Calculated properties

r2SCAN+rVV10 gives the reaction Ge-Se + HF → Ge-F + H-Se of one molecule with one Ge-Se bond in GeSe in non-crystalline form (at one 2.37 Å bond picked for a low transition state, with the attacked Ge bonded to 2 Se and 2 Ge, and the leaving Se to 2 Ge at an angle of 113° to the bond) (remark: a learned potential made the glass) a ZPVE contribution to the reactant-complex energy (w.r.t. the infinitely separated molecule and glass) of 0.04 eV. r2SCAN+rVV10 gives the reaction Si-O + NH3 → Si-NH2 + H-O of one molecule with one Si-O bond in amorphous HfSiO4 (at one 1.59 Å bond picked for a low transition state, with the attacked Si bonded to 4 O, and the leaving O to 1 Si and 1 Hf at an angle of 117° to the bond) (remark: a learned potential made the glass; other bonds change too) a ZPVE contribution to the reactant-complex energy (w.r.t. the infinitely separated molecule and glass) of 0.14 eV. r2SCAN+rVV10 predicts that the reaction C-C + HBr → C-Br + H-C of one molecule with one C-C bond in amorphous hydrogenated carbon (a-C:H) containing 36 at.% hydrogen (C<sub>96</sub>H<sub>54</sub> model) (at one 1.58 Å bond picked for a low transition state, with the attacked C bonded to 4 C, and the leaving C to 1 H and 2 C at angles of 110° and 125° to the bond) (remark: the glass is a bond-switching model; the molecule is no longer intact at the start) has a ZPVE contribution to the reactant-complex energy (w.r.t. the infinitely separated molecule and glass) of 0.17 eV. r2SCAN+rVV10 gives the reaction Zr-O + H2 → Zr-H + H-O of one molecule with one Zr-O bond in Zr<sub>2</sub>Al<sub>2</sub>O<sub>7</sub> in non-crystalline form (at one 2.17 Å bond picked as typical, with the attacked Zr bonded to 7 O, and the leaving O to 1 Al and 2 Zr at angles of 97° and 107° to the bond) (remark: a learned potential made the glass) a ZPVE contribution to the reactant-complex energy (w.r.t. the infinitely separated molecule and glass) of 0.19 eV. r2SCAN+rVV10 predicts that the reaction Si-O + NH3 → Si-NH2 + H-O of one molecule with one Si-O bond in TiSi<sub>2</sub>O<sub>6</sub> in non-crystalline form (at one 1.61 Å bond picked as typical, with the attacked Si bonded to 4 O, and the leaving O to 2 Si at an angle of 134° to the bond) (remark: a learned potential made the glass; other bonds change too; counted from a lower form of the glass) has a ZPVE contribution to the reactant-complex energy (w.r.t. the infinitely separated molecule and glass) of 0.15 eV.